First-principles data

Task: estimate the DFT (r2SCAN) result for Sr3In2O6 in I4/mmm.
Answer: calculated electronic band gap 1.4 eV

Q: What does the study of adsorption in HSE06 (starting from r²SCAN's structures) give for delafossite PrCuO<sub>2</sub> (01-12)?
A: The HSE06-calculated hydrogen adsorption energy ΔE_H is 1.03 eV.

Task: estimate the r²SCAN+rVV10 result for BaV<sub>2</sub>O<sub>6</sub> (001) in #21.
Answer: surface energy per unit area 0.7 J/m²

Task: estimate the the study of doping limits (r²SCAN, against HSE06's band edges) result for Cu<sub>2</sub>CdSiSeS<sub>3</sub> in #8.
Answer: E<sub>C</sub> − E<sub>F</sub> at the n-type doping limit 0.96 eV, p-type doping limit above the VBM 0.21 eV and max(n-type doping limit below CBM, p-type doping limit above VBM) 0.96 eV

Q: What does DFT (r2SCAN) give for AgTi4N2 in Cmcm?
A: The shear elastic modulus is 103 GPa and the Young's modulus is 261 GPa.

Task: estimate the r²SCAN+rVV10 result for ThZrBi in #139.
Answer: net magnetization 0.0 μB per atom

Q: What does HSE06, as a correction to r²SCAN+rVV10 give for the (0001) surface of Ca3PbS4 in R-3m?
A: The HSE06 ionization potential of the most stable surface is 4.41 eV and the HSE06 electron affinity is 1.41 eV.

Q: What does BEEF-vdW, on RPBE's structures give for the (111) surface of Ba2ZnWO6 in Fm-3m (slab: large)?
A: The ΔE_OH* (BEEF-vdW) is 0.74 eV.

Task: estimate the DFT (r2SCAN) result for NiHf<sub>2</sub>N<sub>2</sub> in #139.
Answer: theoretical density 12.62 g cm⁻³, signed distance to the hull of all other phases (positive above) -25 meV/atom, E<sub>coh</sub> per atom 6.95 eV/atom and total density of states (TDOS) at E<sub>F</sub> 0.33 per eV per atom

Task: estimate the r²SCAN+rVV10 result for 2H-MoSe<sub>2</sub> (0001).
Answer: semilocal electron affinity χ = E<sub>vac</sub> − E<sub>C</sub> 4.19 eV and ionization energy (IE) calculated with a semilocal XC functional 5.18 eV

Task: estimate the DFT (r2SCAN) result for a neutral S monovacancy in Ta<sub>2</sub>Ni<sub>3</sub>S<sub>8</sub> in #55.
Answer: ΔM<sub>tot</sub> per vacancy 0.00 μB

Q: What does the study of doping limits (r²SCAN+rVV10, against HSE06's band edges) give for KMgSb in #129?
A: The E<sub>C</sub> − E<sub>F</sub> at the n-type doping limit is -0.12 eV, the p-type doping limit above the VBM is -0.63 eV and the lesser of the p-type doping limit above E<sub>V</sub> and the n-type doping limit below E<sub>C</sub> is -0.63 eV.

Task: estimate the r²SCAN+rVV10 result for alpha-PtO<sub>2</sub> (0001) in #164.
Answer: surface energy per unit area 0.3 J/m²

Q: What does a search for hops corrected in HSE06 (with a learned potential, which alone relaxed some or all structures) give for Li<sub>5</sub>ScO<sub>4</sub> in #61 (ion: Cu, by: interstitial, directions: 1)?
A: The HSE06 migration barrier of interstitial Cu along the lowest-energy path is 0.796 eV.

Q: What does G0W0 from r²SCAN (with r²SCAN's spin-orbit coupling added) give for MgZn<sub>2</sub>Te<sub>3</sub> in #9?
A: The calculated direct QP gap (G₀W₀+SOC) is 2.74 eV and the calculated offset of the smallest direct gap above the band gap in G0W0 with SOC is 0.00 eV.

Q: What does DFT (r2SCAN) give for Ba<sub>2</sub>YGaTe<sub>5</sub> in #36?
A: The compression modulus is 30 GPa.

Q: What does DFT (r2SCAN) give for Zr<sub>3</sub>O (0001) in #155?
A: The surface energy per unit area is 1.9 J/m².

Q: What does DFT (r2SCAN) give for Zr<sub>3</sub>Zn<sub>3</sub>N in #227?
A: The energy cost of the most favourable interchange of two atoms of different species is 3.26 eV.

Q: What does DFT (r2SCAN) give for Zr2TiRh3 in P4/mmm?
A: The shear elastic modulus is 37 GPa and the Young's modulus is 104 GPa.

Q: What does DFT (r2SCAN) give for NaCeS2 in R-3m?
A: The formation energy from the elements is -2.1 eV/atom.

Q: What does DFT (r2SCAN) give for Cu<sub>2</sub>Al<sub>2</sub>SeS<sub>3</sub> in #5?
A: The net magnetization is 0.0 μB per atom.

Q: What does vdW-DF3-opt2 give for Pb2Bi2Te5 in P-3m1?
A: The net magnetization is 0.0 μB per atom.

Q: What does DFT (r2SCAN) give for a neutral S monovacancy in AgIr<sub>2</sub>S<sub>4</sub> in #227?
A: The ΔM<sub>tot</sub> per vacancy is 0.00 μB.

Q: What does rev-vdW-DF2 give for SnO in #64?
A: The net magnetization is 0.0 μB per atom.